Computed values

According to r2SCAN on HSE06 geometries, sulfur on the oxygen site complexed with tantalum on the hafnium site (SO–TaHf) in monoclinic HfO2 [P21/c, monoclinic] (charge -1, spin 1, on the O site with 3 Hf at a mean 2.08 Å, about C1 symmetry, nucleus: O with 3 Hf at 2.12 to 2.24 Å and 1 Ta at 2.16 Å, 2.16 Å from the atom with the most spin) (remark: in a test radical the isotropic part was over 25% off the all-electron value) has a Fermi contact hyperfine coupling a_iso of ¹⁷O of -3.24 MHz and an A_dip(¹⁷O) (A∥ = A_iso + 2A_dip) of -2.56 MHz.
At the DFT-r2SCAN level, germanium dangling bond with two Ge neighbors and one O neighbor, near the interface between Ge(001) and HfO2 (0.4 Å into the Ge from interface 2, the lower (001) face of Ge against HfO2, total charge 0, reaction: Ge-H + H′2 → Ge-H′ + HH′) (remark: one path at one site in one model; an end point may not be fully relaxed; more than one step, with one saddle converged; not checked against measurements) shows a transition-state energy relative to the isolated neutral passivated site and gas-phase H2 of 1.18 eV.
At the r2SCAN+rVV10 level, the band of the rock of CH3 bonded to O (6 modes per cell) at the reacting site before the step O-Hf(OMe)3* → O-HfH(OMe)2* + H2C=O (earlier: Hf(OMe)4 monomer binds at O-H and loses OMe as MeOH) on SiO2(101) (α-cristobalite, 4.9 single silanols/nm²) (in-plane cell area of 1.6 nm²) (remark: such values missed their lab check in r2SCAN+rVV10) shows a minimum harmonic wavenumber among the band's modes of 1172 cm⁻¹, a harmonic vibrational frequency of the band's highest mode of 1185 cm⁻¹, a harmonic vibrational frequency for an electric field normal to the surface of 1184 cm⁻¹ and an ω_harm (E ∥ surface) of 1179 cm⁻¹.
At the DFT-HSE06 level, hafnium on the aluminum site complexed with yttrium on the aluminum site (HfAl–YAl) in wurtzite AlN [P63mc, hexagonal] (charge -1, spin 1, about Cs symmetry, nucleus: Al with 4 N at 1.86 to 1.93 Å, 3.05 Å from the atom with the most spin) (remark: the isotropic part lacks core polarization) shows a smallest-magnitude principal value of the ²⁷Al hyperfine tensor of 16.3 MHz, a principal ²⁷Al hyperfine coupling of second-largest magnitude of 16.3 MHz and a largest-magnitude principal component of A(²⁷Al) of 18.3 MHz.
At the r2SCAN molecular dynamics level, the recoil ejection of O from the surface of pristine amorphous Al2O3 surface (11.21 eV primary knock-on atom O in the topmost position, 2 O–Al bonds to the slab, directed along the normal toward vacuum, 1.11 nm² cell, 0 K, one simulation) (remark: a learned potential made the glass) shows a force pulling the O atom back toward the surface at 56.4 fs of 0.63 eV/Å, a force pulling the O atom back toward the surface at 71.29 fs of 0.37 eV/Å and a force pulling the O atom back toward the surface at 89.53 fs of 0.20 eV/Å.